α-AlF3(01-12) with one added AlF3 unit, reaction Al(py)* + pyridine(g) → Al(py)2* (py = pyridine) at the added Al atom (originally bonded to 5 F), 1.92 nm² cell | ωB97M-V//r²SCAN+rVV10 (remark: not checked against measurements; a state may be metastable; crowded by its periodic images) | ligand uptake energy (negative = exothermic) -1.81 eV
unmodified α-Al₂O₃(0001) surface, reaction Al* + H(Me2amd)(g) → Al(Me2amd)* + H* (on O) (Me2amd = N,N'-dimethylacetamidinate) at a top Al atom (originally bonded to 3 O), 1.37 nm² cell | r²SCAN+rVV10 (remark: not checked against measurements; a state may be metastable) | ligand uptake energy (negative = exothermic) -2.51 eV
ZrF₄ (β polymorph), (100) surface, reaction Zr(py)* + pyridine(g) → Zr(py)2* (py = pyridine) at a top Zr atom (originally bonded to 6 F), 1.54 nm² cell | r²SCAN+rVV10 (remark: not checked against measurements; a state may be metastable) | ligand uptake energy (negative = exothermic) -1.16 eV
HfO₂(1̄11) (monoclinic, fluorinated surface, 18.3 F/nm²), reaction Hf(dmae)* + F* + Hdmae(g) → Hf(dmae)2* + HF(g) (dmae = 2-dimethylaminoethoxide) at a top Hf atom (originally bonded to already come out onto the surface, 6.3 Å from its site, and has 6 F), in a rebuilt form of the surface, 1.31 nm² cell | HSE06-D3(BJ)//r²SCAN+rVV10 (remark: not checked against measurements; includes a rearrangement of the surface; the last uptake includes an O atom's return to its site; the surface has many rebuilt forms, and lower ones may exist; the surface is metastable, as it has a lower form) | ligand uptake energy (negative = exothermic) -0.95 eV